Computed values

According to PBEsol+DMFT, YMnVSi2 (100) (I-4m2) (5.7 Å film) has a largest lasting moment of a d shell in the paramagnet of 2.321 μB and a largest instantaneous moment of a d shell of 2.868 μB.
At the GGA-PBEsol level, neutral N in an interstitial position in Sc5BiTe4 (Immm) (30-atom cell, from the pure elements) shows a formation energy of -1.74 eV.
At the SG4 level, a neutral Zn vacancy in Zn3Ga5 (R-3m) (32-atom cell) (remark: doubtful) shows a density of states within about 0.4 eV of the Fermi level of 0.377 states/eV per atom.
According to SCAN+rVV10, Ti2SnN (P63/mmc) has a density of states within about 0.4 eV of the Fermi level of 0.623 states/eV per atom.
According to GGA-PBEsol, neutral Ti on the Sb site in Ti2TaSb (P42/mmc) (32-atom cell, from the pure elements) has a formation energy of 1.03 eV.
According to r²SCAN, a neutral Ga vacancy (next to 2 N) in Ga4NAs3 (Amm2) (32-atom cell) has a density of states within about 0.4 eV of the Fermi level of 0.268 states/eV per atom.
At the SevenNet-0 (machine-learned potential) level, a Fe atom occupying a Ti lattice site in half-Heusler TiPtGe (F-43m) (1 in 8) shows a substitution energy of 2.98 eV.
At the HSE level, Mn substituting for Mo in TiMoNi2Al4 (Pmm2) (1 in 4) shows a density of states within about 0.4 eV of the Fermi level of 0.339 states/eV per atom, a spin polarisation near the Fermi level of 12.55 %, a net spin moment of the cell of 7.864 μB and a largest spin moment on one atom of 3.895 μB.
According to vdW-DF2, Bi substituting for Po in Sr2MgPoO6 (C2/m) (1 in 4) (remark: doubtful: it includes the strain energy of another functional's geometry) has a substitution energy of 0.82 eV.
At the HSE level, Sr6As3P (Cm) shows a theoretical band gap of 1.15 eV.
At the r²SCAN level, TiVC (I-4m2) shows a formation energy of -0.61 eV/atom.
According to r2SCAN+D3(BJ), a sheet of HBiSe2O6 (Cc) (2 layers) has a theoretical smallest direct gap of 3.871 eV.
According to HSE, a neutral C interstitial in Fe3C (P6322) (24-atom cell) has a density of states within about 0.4 eV of the Fermi level of 0.312 states/eV per atom, a spin polarisation near the Fermi level of -58.20 %, a net spin moment of the cell of 43.83 μB and a largest spin moment on one atom of 2.712 μB.
According to r²SCAN, TiPdNiAl (110) (F-43m) (10.6 Å film) has a surface energy of 1.73 J/m2.
At the HSE level, InGaAl8N4P6 (Cm) shows a theoretical band gap of 0.36 eV.
At the AM05 level, a Nb atom occupying a Cd lattice site in cadmium diarsenide (CdAs2) (I4122) (1 in 8) (remark: doubtful: the moment doesn't fit the electron count, so bands are partly filled on this k-mesh) shows a net spin moment of the cell of 1.149 μB and a largest spin moment on one atom of 0.875 μB.
At the BEEF-vdW level, a neutral Ge vacancy (site 6 of 6) in SnGe6Si (R3m) (32-atom cell) shows a density of states within about 0.4 eV of the Fermi level of 0.150 states/eV per atom.
According to r2SCAN+D3(BJ)+SOC, Pt3AgCu2Al2 (Pmmm) has a density of states within about 0.4 eV of the Fermi level of 0.246 states/eV per atom.
According to TM, an In atom occupying a Co lattice site in TaCo2 (Fd-3m) (1 in 16) (remark: doubtful) has a net spin moment of the cell of 2.51 μB.
At the PET-OMat-S (machine-learned potential) level, BaInP (100) (Pnma) (3.8 Å film) shows a surface energy of 0.46 J/m2.
According to r²SCAN, S substituting for N (site 2 of 2) in TaCrN (P31m) (1 in 9) has a lattice constant a of 5.152 Å, a lattice constant c of 4.578 Å, a mean distance from the doped site to its 6 nearest neighbours of 2.365 Å and a change in volume per atom of 2.095 %.
At the HSEsol level, MoRh3Zn2 (P4/mmm) shows a theoretical band gap of 0.00 eV.
At the SCAN level, Cs2TlAs (P21/m) shows a theoretical smallest direct gap of 0.266 eV.
At the WC level, La2Rh2Au (Cmmm) (remark: doubtful: it includes the strain energy of another functional's geometry) shows a formation energy of -0.68 eV/atom.